r2SCAN gives MgTa3N4 (magnesium tantalum nitride) in Pmma a volume of 10 Å³/atom.
r2SCAN+rVV10 predicts that BeGa2GeN4 in Pc has a volume of 10 Å³/atom.
PBEsol predicts that Zr2Ir2GeTe in P-4m2 has a volume of 20 Å³/atom.
HSE06+D3 predicts that MgAs2Cl2 in R-3m has a volume of 23 Å³/atom.